With r2SCAN+rVV10, we obtain for one Sr adatom on free-standing monolayer 1H-MoS2 with one Mo replaced by Nb (at the top of the penetration barrier) a distance from the sheet's mid-plane of 0.00 Å, a Bader charge of Sr of 1.19 e, a Hirshfeld spin moment of Sr of 0.06 μ_B, a spin moment of the whole cell (N↑ − N↓) of 1 μ_B, a shortest Sr-Mo distance of 2.36 Å and a shortest Sr-S distance of 2.55 Å.